Simulation summary

optPBE-vdW run on Ta5V5Si6 [Amm2], neutral missing Ta atom (Va_{Ta}) (next to 5 Si, 6 Ta and 4 V), 32-atom cell, from the pure elements (remark: doubtful: it includes the strain energy of another functional's geometry) finished: defect formation energy = 2.32 eV
optB86b-vdW run on CsCl-type FeAl, substitutional Ta impurity at the Fe site (Ta_{Fe}), 1 in 16 (remark: doubtful: it includes the strain energy of another functional's geometry) finished: substitution energy = 1.24 eV